First-principles data

A 2D sheet of YFBr2 was studied in HSE12s, where its ionization energy equals 8.4 eV.

Within HISS, the (010) surface plane of Ba2TiS3Se [Immm] (4.9 Å slab) is found to have an ionization energy of 5.4 eV.

Within HSE12, the (010) surface plane of FeCr2Se4 [C2/m] (3.6 Å slab) is found to have an ionization energy of 6.0 eV.

The (010) surface plane of Al2Si2O7 [C2/m] (12.2 Å slab) was studied in DFT-PBEsol, where its ionization energy equals 7.6 eV.